Calculated properties

At the DFT-r2SCAN level, Ag6 Cu1 (space group No. 12) (remark: doubtful) shows a density of states within about 0.2 eV of the Fermi level of 0.240 states/eV per atom.
At the GLLB-SC level, silver monobromide (space group No. 186) (at 3 GPa) shows a hole mass (harmonic mean over directions) of 0.568 m_e. Experimentally, AgBr (Fm-3m) at ambient pressure has a hole mass of 1.1 m_e (polaron mass, cyclotron resonance).
At the SOGGA level, Cd1 Cu1 O4 Zn2 (space group No. 10) (at 12 GPa) shows a density of states within about 0.2 eV of the Fermi level of 0.456 states/eV per atom.
According to DFT-HSE06, Ca1 N1 P1 Pb2 (space group No. 123) (on the lattice of Pb2CaNAs) has a density of states within about 0.2 eV of the Fermi level of 0.206 states/eV per atom.